An O atom (bonded to 1 In and 2 Ga at 1.83 to 2.14 Å) (the higher in coupling of 2 such) in amorphous In-Ga-Zn-O (In:Ga:Zn = 1:2:1) (defect-free, melt-quenched sample 6) was studied in r2SCAN meta-GGA (remark: such values missed their lab check; a learned potential made the glass), where its ¹⁷O NMR quadrupolar coupling parameter C_Q equals 4.76 MHz and its quadrupolar asymmetry equals 0.38.

Within r2SCAN meta-GGA, an O atom (bonded to 1 Ga and 3 Zn at 1.85 to 2.11 Å) in amorphous Ga-Zn mixed oxide with a molar Ga-to-Zn ratio of 1:1 (defect-free, melt-quenched sample 5) (remark: such values missed their lab check; a learned potential made the glass) is found to have a ¹⁷O NMR quadrupolar coupling parameter C_Q of 2.60 MHz and a quadrupolar asymmetry of 0.65.

An O atom (bonded to 1 Ga and 3 Zn at 1.89 to 2.06 Å) in amorphous In-Ga-Zn-O (In:Ga:Zn = 1:3:2) (defect-free, melt-quenched sample 8) was studied in r2SCAN meta-GGA (remark: such values missed their lab check; a learned potential made the glass), where its ¹⁷O NMR quadrupolar coupling parameter C_Q equals -2.87 MHz and its quadrupolar asymmetry equals 0.84.

An O atom (bonded to 2 Ga and 1 Zn at 1.85 to 2.00 Å) (the lower in coupling of 2 such) in amorphous Ga-Zn oxide (Ga:Zn = 5:1) (defect-free, quenched sample 7) was studied in r2SCAN meta-GGA (remark: such values missed their lab check; a learned potential made the glass), where its ¹⁷O NMR quadrupolar coupling parameter C_Q equals 5.16 MHz and its quadrupolar asymmetry equals 0.29.

Within HSE06 on r2SCAN geometries, an O atom (bonded to 1 In, 1 Ga and 2 Zn; 2.98 Å from the defect) at an O vacancy with one H 2.6 Å away (charge -1; as H on metal; the missing O was bonded to 3 In and 1 Zn; the metals nearest to the vacant site are In at 1.8 Å, Zn at 2.3 Å, In at 2.3 Å, In at 2.6 Å and Zn at 2.8 Å) in amorphous In-Ga-Zn oxide (In:Ga:Zn = 2:1:3) (remark: such values missed their lab check; a learned potential made the glass; it may ionize in a larger cell; metals trap two of the electrons, and in HSE06 such forms are almost never as stable as charge +1; the sign means little, as η is near 1) is found to have a ¹⁷O NMR quadrupolar coupling parameter C_Q of -2.26 MHz.

An O atom (bonded to 2 Ga and 1 Zn; 3.51 Å from the defect) at interstitial H (charge +1; as a hydroxyl; nearest metals Zn at 2.3 Å, Ga at 2.4 Å, Ga at 2.9 Å, Zn at 3.0 Å and Ga at 3.1 Å) in amorphous Ga-Zn oxide (Ga:Zn = 2:1) was studied in r2SCAN meta-GGA (remark: such values missed their lab check; a learned potential made the glass; includes a lasting rearrangement of the glass), where its ¹⁷O NMR quadrupolar coupling parameter C_Q equals 5.35 MHz and its quadrupolar asymmetry equals 0.37.

Within r2SCAN meta-GGA, an O atom (bonded to 1 Ga and 3 Zn; 3.73 Å from the defect) at interstitial H (charge -1; as a hydroxyl; nearest metals Zn at 2.3 Å, Zn at 2.3 Å, Zn at 2.4 Å, Zn at 2.6 Å and Zn at 2.9 Å) in amorphous Ga-Zn mixed oxide with a molar Ga-to-Zn ratio of 1:5 (remark: such values missed their lab check; a learned potential made the glass; it may ionize in a larger cell; metals trap two of the electrons, and in HSE06 such forms are almost never as stable as charge +1; includes a lasting rearrangement of the glass) is found to have a ¹⁷O NMR quadrupolar coupling parameter C_Q of 3.02 MHz and a quadrupolar asymmetry of 0.83.

An O atom (bonded to 2 In and 1 Ga; 3.00 Å from the defect) at an O vacancy holding one H (charge +1; as H on metal; the missing O was bonded to 2 In and 2 Zn; nearest metals Zn at 1.9 Å, In at 2.0 Å, Zn at 2.3 Å, In at 2.4 Å and Ga at 3.4 Å) in amorphous InGaZnO4 (cooled at 3 K/ps) was studied in LAK on r2SCAN geometries (remark: such values missed their lab check; a learned potential made the glass), where its ¹⁷O NMR quadrupolar coupling parameter C_Q equals 5.10 MHz.

Within LAK on r2SCAN geometries, an O atom (bonded to 3 Ga; 2.58 Å from the defect) at interstitial H (charge -1; as H on metal; nearest metals Ga at 1.5 Å, Ga at 2.2 Å, Ga at 2.6 Å, Ga at 3.2 Å and Ga at 3.3 Å) in amorphous In-Ga mixed oxide with a molar In-to-Ga ratio of 1:5 (remark: such values missed their lab check; a learned potential made the glass; usually not the lowest form at this charge) is found to have a ¹⁷O NMR quadrupolar coupling parameter C_Q of -4.27 MHz.

An O atom (bonded to 2 In and 2 Ga; 3.32 Å from the defect) at interstitial H (charge -1; as a hydroxyl; nearest metals Ga at 2.5 Å, Ga at 2.6 Å, In at 2.9 Å, In at 3.1 Å and Ga at 3.3 Å) in amorphous In-Ga mixed oxide with a molar In-to-Ga ratio of 1:2 was studied in HSE06 on r2SCAN geometries (remark: such values missed their lab check; a learned potential made the glass; it may ionize in a larger cell; metals trap two of the electrons, and in HSE06 such forms are almost never as stable as charge +1), where its ¹⁷O NMR quadrupolar coupling parameter C_Q equals -2.28 MHz.

Within LAK on r2SCAN geometries, an O atom (bonded to 2 In and 1 Ga; 2.69 Å from the defect) at an O vacancy holding two H (charge +2; as one H on metal and a hydroxyl; the missing O was bonded to 4 In; nearest metals In at 2.1 Å, In at 2.2 Å, In at 2.5 Å, In at 2.6 Å and Ga at 3.6 Å) in amorphous In-Ga mixed oxide with a molar In-to-Ga ratio of 2:1 (remark: such values missed their lab check; a learned potential made the glass) is found to have a ¹⁷O NMR quadrupolar coupling parameter C_Q of 5.60 MHz.

An O atom (bonded to 1 In and 2 Zn; 2.71 Å from the defect) at an O vacancy holding one H (charge -1; as H on metal; the missing O was bonded to 3 In and 1 Ga; nearest metals In at 2.0 Å, Ga at 2.1 Å, In at 2.2 Å, In at 2.2 Å and Zn at 3.3 Å) in amorphous In-Ga-Zn-O (In:Ga:Zn = 3:1:2) was studied in HSE06 on r2SCAN geometries (remark: such values missed their lab check; a learned potential made the glass; it may ionize in a larger cell; metals trap two of the electrons, and in HSE06 such forms are almost never as stable as charge +1), where its ¹⁷O NMR quadrupolar coupling parameter C_Q equals 4.28 MHz.